First-principles data

Q: What does r2SCAN give for a neutral Cu interstitial in Rb2CdCl2Br2 in I4/mmm (35-atom cell) (remark: doubtful)?
A: The net spin magnetic moment per cell is 0.500 μ_B and the largest single-site spin moment (m$_{max}$) is 0.046 μ_B.

Task: estimate the r2SCAN+rVV10 result for a Nb dopant on a Ge site ($\mathrm{Nb_{Ge}}$) in kesterite ZnCu$_2$GeTe$_4$ (1 out of 4).
Answer: net spin magnetic moment per cell 0.994 μ_B and largest single-site spin moment (m$_{max}$) 0.944 μ_B

Q: What does PBEsol give for a S dopant on a Cl site ($\mathrm{S_{Cl}}$) in CrAgRb$_2$Cl$_6$ in R-3 (1 out of 18)?
A: The net spin magnetic moment per cell is 8 μ_B and the largest single-site spin moment (m$_{max}$) is 2.779 μ_B.

Q: What does MS1 give for a Ni dopant on an Al site ($\mathrm{Ni_{Al}}$) in pseudobrookite-type dialuminium titanium pentaoxide (12.5% Ni doping)?
A: The net spin magnetic moment per cell is 1 μ_B.

Q: What does LDA give for a Sb dopant on a Se site ($\mathrm{Sb_{Se}}$) (site 3 of 3) in a sheet of In$_4$Se$_3$S (1 out of 12)?
A: The net spin magnetic moment per cell is 1 μ_B and the largest single-site spin moment (m$_{max}$) is 0.468 μ_B.

Task: estimate the SCAN+rVV10 result for Zr substituting for Mg in MgAl2O4 in Cmcm (1 in 6).
Answer: net spin magnetic moment per cell 1.957 μ_B and largest single-site spin moment (m$_{max}$) 1.246 μ_B

Q: What does LDA give for a P dopant on a Se site ($\mathrm{P_{Se}}$) (site 1 of 3) in PtSn$_2$S$_3$Se$_3$ in P3m1 (1 out of 12) (remark: doubtful: the moment doesn't fit the electron count, so bands are partly filled on this k-mesh)?
A: The net spin magnetic moment per cell is 0.834 μ_B and the largest single-site spin moment (m$_{max}$) is 0.118 μ_B.

Task: estimate the r2SCAN+rVV10 result for a neutral P-on-Al antisite (site 1 of 2) in In4Al2P3As3 in P3m1 (48-atom cell) (remark: doubtful).
Answer: net spin magnetic moment per cell 0.156 μ_B and largest single-site spin moment (m$_{max}$) 0.024 μ_B

Task: estimate the WC result for Mo substituting for Cu in Cu in Fm-3m (1 in 27) (remark: doubtful).
Answer: net spin magnetic moment per cell 0.825 μ_B

Q: What does LDA give for substitutional phosphorus on the selenium site (P(Se)) (site 3 of 4) in a sheet of PtVSe4 (12.5% P-doped)?
A: The net spin magnetic moment per cell is 0.933 μ_B and the largest single-site spin moment (m$_{max}$) is 0.579 μ_B.

Q: What does PBEsol give for a neutral Pd vacancy ($\mathrm{V_{Pd}}$) (next to 12 Pd) in Pd$_7$Mn in Fm-3m (periodic cell with 32 atoms) (remark: not the ground state; doubtful)?
A: The net spin magnetic moment per cell is 21.9 μ_B.

Task: estimate the LDA result for a neutral In vacancy ($\mathrm{V_{In}}$) (site 1 of 4) in AlIn$_4$P$_2$As$_3$ in Cm (periodic cell with 30 atoms).
Answer: net spin magnetic moment per cell 1.077 μ_B and largest single-site spin moment (m$_{max}$) 0.134 μ_B

Q: What does SCAN+rVV10 give for an In dopant on a Te site ($\mathrm{In_{Te}}$) in SnTeS$_4$ in Pmn2$_1$ (1 out of 4) (remark: doubtful: the moment doesn't fit the electron count, so bands are partly filled on this k-mesh)?
A: The net spin magnetic moment per cell is 0.555 μ_B and the largest single-site spin moment (m$_{max}$) is 0.050 μ_B.

Q: What does PBEsol give for a Rh dopant on a Ca site ($\mathrm{Rh_{Ca}}$) in orthorhombic calcium zirconium trioxide (1 out of 8)?
A: The net spin magnetic moment per cell is 3 μ_B and the largest single-site spin moment (m$_{max}$) is 1.954 μ_B.

Task: estimate the r2SCAN result for a neutral O vacancy ($\mathrm{V_{O}}$) in OsSr$_2$O$_6$ in P-3 (periodic cell with 27 atoms).
Answer: net spin magnetic moment per cell 2 μ_B and largest single-site spin moment (m$_{max}$) 0.582 μ_B

Q: What does SOGGA give for a neutral Au vacancy ($\mathrm{V_{Au}}$) in AuCs$_4$Br$_3$ in Cmmm (periodic cell with 32 atoms)?
A: The net spin magnetic moment per cell is 1.003 μ_B and the largest single-site spin moment (m$_{max}$) is 0.009 μ_B.

Q: What does HLE16 give for a neutral S vacancy ($\mathrm{V_{S}}$) (site 6 of 8) in TiZr$_2$HfS$_8$ in Cm (periodic cell with 24 atoms) (remark: doubtful: the moment doesn't fit the electron count, so bands are partly filled on this k-mesh)?
A: The net spin magnetic moment per cell is 1.767 μ_B and the largest single-site spin moment (m$_{max}$) is 0.514 μ_B.

Q: What does WC give for a neutral Lu vacancy ($\mathrm{V_{Lu}}$) (site 4 of 4) in Lu$_4$Sr$_3$O$_9$ in R3 (periodic cell with 32 atoms)?
A: The net spin magnetic moment per cell is 3 μ_B and the largest single-site spin moment (m$_{max}$) is 0.443 μ_B.

Task: estimate the r2SCAN result for a Na dopant on a Zn site ($\mathrm{Na_{Zn}}$) in spinel zinc gallium oxide in Fd-3m (1 out of 8).
Answer: net spin magnetic moment per cell 1 μ_B and largest single-site spin moment (m$_{max}$) 0.080 μ_B

Task: estimate the r2SCAN result for a Pd dopant on an As site ($\mathrm{Pd_{As}}$) (6-fold site) in As$_2$Se$_3$ (arsenic(III) selenide) in C2/m (1 out of 12).
Answer: net spin magnetic moment per cell 1 μ_B and largest single-site spin moment (m$_{max}$) 0.351 μ_B

Task: estimate the r2SCAN+rVV10 result for Zn substituting for Li in LiMnO2 in Fddd (1 in 8).
Answer: net spin magnetic moment per cell 1 μ_B and largest single-site spin moment (m$_{max}$) 4.147 μ_B

Q: What does HSE06 give for a Se dopant on a C site ($\mathrm{Se_{C}}$) (site 4 of 4) in 8H-carborundum in P6$_3$mc (12.5% Se doping) (remark: doubtful)?
A: The net spin magnetic moment per cell is 0.159 μ_B and the largest single-site spin moment (m$_{max}$) is 0.064 μ_B.

Task: estimate the r2SCAN+rVV10 result for Pb substituting for Au in Cs5AuO2Se in P4/mmm (1 in 4).
Answer: net spin magnetic moment per cell 1 μ_B and largest single-site spin moment (m$_{max}$) 0.052 μ_B

Q: What does PBEsol give for Cl substituting for O (4-fold site) in MgCuVO4 in Cmcm (1 in 16)?
A: The net spin magnetic moment per cell is 1 μ_B and the largest single-site spin moment (m$_{max}$) is 0.639 μ_B.